Crystal; Symmetry; Case; Functional; Remark; Result
fluorinated (111) surface of cubic bixbyite In2O3 with 3.4 bridging F atoms per nm²; -; "surface In atom (bonded to 5 O, and to Cl of the adsorbate; 1.3 Å below the adsorbate-free surface's top heavy atom) beside reacted SiMe3Cl (split into C3H9FSi (with F from the slab, with no bond to the surface) and Cl (on In)), surface coverage 0.56 nm⁻²"; HSE06 ΔSCF on r2SCAN+rVV10 geometries; "its lab check passed, but had no case like this; other products may be lower"; In 3d5/2 CLS relative to the substrate component 0.26 eV
4H-SiC; P63mc; Al on Si's site next to P on Si's site, 4H polytype, charge 0, on the Si site with 4 C at 1.88 to 1.89 Å, atom: Al with 4 C at 1.96 to 2.01 Å, part of the defect; DFT-r2SCAN; -; ground-state partial charge on aluminum from Bader analysis 2.30 e
gas-phase ligand-exchange reaction WO(CH3)3Cl + Al(CH3)3 → WO(CH3)4 + Al(CH3)2Cl; -; -; r2SCAN-D4//ωB97X-D3(BJ); "not checked against measurements; the saddle lies below the separated products"; activation enthalpy at 298 K relative to the separated reactants on the singlet surface -43.3 kJ/mol
In-Zn-O in the amorphous phase (In:Zn at. ratio 2:1); -; "O atom (bonded to 3 In and 1 Zn; 2.69 Å from the defect) at interstitial H (charge -1; as H on metal; nearest metals Zn at 1.6 Å, Zn at 2.4 Å, In at 2.7 Å, In at 3.3 Å and In at 3.4 Å)"; HSE06 on r2SCAN geometries; "such values missed their lab check; a learned potential made the glass; usually not the lowest form at this charge"; ¹⁷O QCC (C_Q) -1.85 MHz
Hf-doped 2H-MoTe2 (P63/mmc) with 4.17% of Mo sites substituted (5.4×10²⁰ cm⁻³); -; bulk van der Waals crystal, ordered neutral dopants, lattice fixed at undoped-host r2SCAN+rVV10 values, mm2 (C2v) site, without spin-orbit coupling; r2SCAN on r2SCAN+rVV10 geometries; not checked against measurements; theoretical Eg (undoped host) 0.878 eV
beta-Ga2O3; C2/m; vacancy-Zr pair (VGa–ZrGa), Ga sites with 4 O ligands, mean bond length 1.84 Å, and 4 O ligands, mean bond length 1.84 Å, net spin moment 1 μB when the charge is -1 and 0 μB when it is -2, metastable geometry at charge -1; DFT-r2SCAN; "it has rearranged away from the named sites; one charge is never the lowest (negative U); this method missed its lab check"; "charge-state transition level (1-/2-) referenced to the VBM 0.71 eV; charge-state transition level (1-/2-) under the CBM 2.32 eV"
fcc Ni; -; V_Ni-mediated Co_Ni diffusion, path: the lowest for long-range travel; RPBE; -; migration barrier 1.08 eV
reaction Ru(tmm)(CO)3* → Ru(tmm)(CO)2* + CO* on Ru(10-15) precovered with 8.9 O per nm²; -; 1.69 nm² cell, tmm: trimethylenemethane; rev-vdW-DF2; "this method missed its lab check on clean surfaces' barriers; the layer has a lower arrangement that the search missed; the barrier may be far too high, as the path may not begin at the reactant's lowest pose; the layer rearranges into a higher form than its reference, and a lower one may exist; the search may have missed a lower arrangement of the layer"; transition-state energy relative to the gas-phase reactant -2.42 eV
Ga-Zn-O in the amorphous phase (Ga:Zn at. ratio 5:1); -; "Ga atom (bonded to 4 O; 3.20 Å from the defect) at interstitial H (charge -1; as H on metal; nearest metals Ga at 1.6 Å, Ga at 2.3 Å, Ga at 2.6 Å, Ga at 3.0 Å and Ga at 3.2 Å)"; DFT-r2SCAN; "such values missed their lab check; a learned potential made the glass; usually not the lowest form at this charge"; "⁷¹Ga quadrupolar coupling constant C_Q 20.3 MHz; EFG asymmetry parameter η 0.73"
adsorbate-free NiAl(110); -; ordered monolayer of the phosphonic acid C7H9O3P (R-PO(OH)2 → RPO3H* + ½ H2, R = benzyl), molecules packed at 3.46 per nm², 2 to a cell; rev-vdW-DF2; "this kind of calculation missed its lab check; such tilts were far too large"; average chain tilt angle with respect to the surface normal 53 deg
one Nb atom on free-standing monolayer GaSe with one Se vacancy in the upper face; -; -; rev-vdW-DF2 on r2SCAN+rVV10 geometries; the same calculation in r2SCAN+rVV10 missed its lab check; "depth of the deepest binding site below the free-atom energy (positive if bound) 6.13 eV; energy at the penetration transition state, referenced to the free atom -2.43 eV; relative energy of the deepest site (zero: adatom on pristine sheet) -4.46 eV; saddle-point energy for permeation through the sheet, relative to an adatom on the pristine sheet -0.76 eV"
the reaction NH3* → NH2* + H* on Rh(211) precovered with 1.7 (EtCp) per nm²; -; 1.78 nm² cell; harmonic transition-state theory on optB88-vdW//rev-vdW-DF2; the same calculation in rev-vdW-DF2 missed its lab check on clean surfaces' barriers; "base-10 logarithm of the forward reaction rate constant in s⁻¹ at 200 °C 3.2; base-10 logarithm of the forward reaction rate constant in s⁻¹ at 300 °C 4.7; base-10 logarithm of the forward reaction rate constant in s⁻¹ at 400 °C 5.8; log10 of the reverse rate constant in s⁻¹ at 300 °C, per site at unit coverages 1.3"
excess Ni atom in non-crystalline LaAlO3; -; lowest-energy site per supercell, averaged over supercells; DFT-r2SCAN; "not checked against measurements; a learned potential made the glass; charge or spin leaves the guest in some cells"; charge-state transition level (0/1-) referenced to the VBM 3.88 eV
one oxygen atom introduced into the amorphous W2N structure; -; single supercell, highest TS on the easiest percolation path, d(W) = 1.96, 2.03, 2.05 Å, w/o ZPE; PBEsol on rescaled r2SCAN geometries; "not checked against measurements; a cell of the glass isn't fully settled; the settled glass's own saddles weren't calculated, which makes the barrier unsure; a most stable site has a host atom moved to another place, and a lower one may have been missed; one hop may have a higher saddle; for H in metallic glasses such barriers are mostly above the measured ones; a learned potential made the glass"; diffusion activation energy 2.07 eV
gaseous Ge(NHMe)4; -; name: tetrakis(methylamino)germane; G0W0@ωB97X-D3(BJ)//ωB97X-D3(BJ); not checked against measurements; "BE of occupied level 14 (levels counted from the highest, degeneracies grouped) 21.3 eV; BE of occupied level 15 (levels counted from the highest, degeneracies grouped) 21.9 eV; BE of occupied level 16 (levels counted from the highest, degeneracies grouped) 26.6 eV; BE of occupied level 17 (levels counted from the highest, degeneracies grouped) 27.4 eV"
C1 W1; P-6m2; Sb diffusing by the vacancy mechanism, substituting for W, as a complex with a vacant W site; optB86b-vdW on r2SCAN geometries; "not checked against measurements; activation energies built on it missed their lab check"; "migration barrier within the (001) plane 4.12 eV; upper bound on the barrier to 3D long-range migration, Em 4.16 eV; highest saddle-point energy for solute jumps, relative to the most stable solute–vacancy pair 1.03 eV"
clean wz-ZnO(10-10) surface; -; ordered monolayer of the thiol C11H24OS (R-SH → RS* + H*, R = 11-hydroxyundecyl, H* on a surface anion), molecules packed at 2.98 per nm², 1 to a cell; r2SCAN+rVV10 on rev-vdW-DF2 geometries; "this kind of calculation missed its lab check; such changes were mostly too negative"; vacuum level shift ΔE_vac on coating, excluding band bending -1.69 eV
one zinc atom adsorbed on the bare (001) face of β-phase Mo2N; -; -; transition-state theory on RPBE with rev-vdW-DF2's prefactor; the same calculation in r2SCAN+rVV10 missed its lab check on barriers; "single-path hopping rate in the second most favourable direction at 25 °C 160000 s⁻¹; single-path hopping rate in the second most favourable direction at 100 °C 6.8e+06 s⁻¹; single-path hopping rate in the second most favourable direction at 250 °C 4.8e+08 s⁻¹; single-path hopping rate in the second most favourable direction at 400 °C 5.1e+09 s⁻¹"
wurtzite AlN with Mg on 25% of the cation sites and Ge on 25% of the cation sites; -; stress-free, one quasi-random Al24Mg12Ge12N48 cell, uniform polarization reversal through the layered hexagonal structure; r2SCAN+rVV10; not checked against measurements; "polarization reversal barrier 265.3 meV per formula unit; energy of the switched state referenced to the as-built state, dopants staying on the same sites 13.2 meV per formula unit; half the switched polarization along c 130.6 μC/cm²"
α-cristobalite SiO2(101) with 4.9 F per nm²; -; "C atom (bonded to 3 H and N; one of 4 alike) of intact adsorbed SiMe2(NMe2)2, coverage 0.61 per nm²"; r2SCAN on r2SCAN+rVV10 geometries; -; "initial-state Bader charge of C (no core hole) 0.24 e; Bader charge on C in the core-hole state, including the charge of the hole -0.82 e; core-hole-induced increase in the adsorbate's Bader electron count (overestimates CT) 0.09; CLS_max − CLS_min for C 1s over like atoms (initial state) 0.22 eV"
gaseous WF5(NHtBu); -; name: (tert-butylamido)pentafluorotungsten; G0W0@ωB97X-D3(BJ)//ωB97X-D3(BJ); not checked against measurements; "BE of occupied level 25 (levels counted from the highest, degeneracies grouped) 36.0 eV; BE of occupied level 26 (levels counted from the highest, degeneracies grouped) 36.6 eV; BE of occupied level 27 (levels counted from the highest, degeneracies grouped) 37.4 eV"
ferroelectric orthorhombic HfO2; -; Si-C pair (SiHf–CO), charge +1, spin 1/2, on the O site with 4 Hf at a mean 2.18 Å, about C1 symmetry, nucleus: O with 3 Hf at 2.07 to 2.13 Å, 2.67 Å from the atom with the most spin; DD-PBE0 on HSE06 geometries; the electron may be partly the host's own; "¹⁷O Fermi contact term -20.8 MHz; uniaxial hyperfine constant b of the oxygen-17 nucleus (A∥ = a + 2b) -4.99 MHz; nuclear quadrupole coupling constant of ¹⁷O 1.76 MHz; local spin population from Voronoi analysis 0.034 electrons"
lithium and phosphorus co-doped zinc blende AlN, 12.5 at.% Li and 12.5 at.% P on the cation sublattice; -; fully relaxed Al36Li6P6N48 supercell, one special quasi-random structure; DFT-r2SCAN; not checked against measurements; lattice constant a 4.345 Å
bare diamond(100), with symmetric dimers (2×1); -; "surface C atom (bonded to 3 C, and to O of the adsorbate; 0.1 Å above the adsorbate-free surface's top heavy atom) beside reacted EtOH (split into C2H5O (on C) and H (on C)), surface coverage 0.99 nm⁻²"; r2SCAN ΔSCF on r2SCAN+rVV10 geometries; other products may be lower; "BE(C 1s) relative to E_vac of the surface prior to adsorption (single-line experimental calibration) 291.94 eV; C 1s CLS relative to the substrate component 0.99 eV; C 1s initial-state shift vs. the substrate line 0.87 eV; final-state term of ΔEB(C 1s) relative to the substrate peak 0.12 eV"
Au on Si's site with added H near the interface of Si4O5N2 on Si(001); -; 3.4 Å into the Si from interface 1; DFT-r2SCAN; "one site in one model; not checked against measurements"; defect level (0/-1) above EV of silicon 0.53 eV
amorphous In-Ga-Zn oxide (In:Ga:Zn = 1:1:2); -; "In atom (bonded to 5 O; 2.70 Å from the defect) at interstitial H (charge +1; as a hydroxyl; nearest metals Zn at 2.5 Å, Zn at 2.5 Å, In at 2.7 Å, In at 2.7 Å and In at 2.7 Å)"; HSE06 on r2SCAN geometries; "such values missed their lab check, which had only other elements; a learned potential made the glass; includes a lasting rearrangement of the glass"; ¹¹⁵In nuclear quadrupole coupling constant (C_Q) -273 MHz
N-decorated regular Ge-Ge bond near the GeO2/Ge(001) interface; -; 1.1 Å on the germanium side of interface no. 1; DFT-HSE06; "one site in one model; a nearby site is lower; a lower state of another sort isn't counted; not checked against measurements"; Eb vs. free N atom (EF = EC of Ge, positive if bound) 3.62 eV
the transition state for diffusion of O into the Si-terminated PtSi(011) surface; -; axes b < a < c, 1.3 O atoms/nm², between its most stable site on the surface and that up to 2.37 Å deep; rev-vdW-DF2; the saddle leads to a state with a displaced host atom; "height h of O above the top atoms of the bare surface -2.04 Å; shortest d(O–Si) 1.68 Å; Bader net atomic charge Q(O) -1.55 e"
amorphous Ga-Zn oxide (Ga:Zn = 2:1); -; O atom (neighbours Ga at 1.83 Å (which has 4 O), Ga at 1.87 Å (4 O), Ga at 2.04 Å (5 O)), defect-free, quenched sample 1, 1 eV broadening, energy scale calibrated to ZnO's measured peak; r2SCAN with half a core hole; "such values missed their lab check; a learned potential made the glass"; "oxygen K-edge XAS onset (0.25 Mb cross-section threshold) 532.29 eV; O K-edge XAS centroid (528–548 eV) 539.64 eV; O K-edge NEXAFS peak position (1st of 2) 534.2 eV; O K-edge absorption peak energy (2nd of 2 peaks) 540.2 eV"
interstitial H near the interface of HfO2/SiO2 on Si(110); -; 3.4 Å into the Si from interface 1, the upper (110) face of Si against SiO2, bonded to 2 Si at charge +1, bonded to 1 Si at charge -1; HISS; "one site in one model; a metastable level in HSE06; the same calculation in HSE06 missed its lab check"; defect level (+1/0) above EV of silicon 1.11 eV
GaN(0001) with OH on three of every four top Ga atoms and H2O on the fourth, with adsorbed GeH4; -; intact molecule, surface coverage 0.95 nm^-2; HSE06-D3//r2SCAN+rVV10; "not checked against measurements; the slab has an unscreened polarization field; the surface is metastable, as it has a lower form"; adsorption energy, defined as E(adsorbate/surface) − E(surface) − E(free adsorbate) -0.25 eV
pristine In0.5Ga0.5As (110) facet; -; C atom (bonded to O, and to Ga of the surface) of intact adsorbed CO, surface coverage 0.69 nm⁻²; r2SCAN on r2SCAN+rVV10 geometries; "the alloy is an ordered stand-in; less sure, as electrons probably drifted into a level that the hole pulls down"; "Bader charge on C in the core-hole state, including the charge of the hole 0.47 e; core-hole-induced increase in the adsorbate's Bader electron count (overestimates CT) 0.94"